Computed values

SrLa$_{3}$Pd$_{4}$As$_{4}$ (No. 12); DFT (r2SCAN); mean separation ⟨d⟩ between lanthanum and its 12 closest neighbors 3.246 Å; mean separation ⟨d⟩ between strontium and its 12 closest neighbors 3.284 Å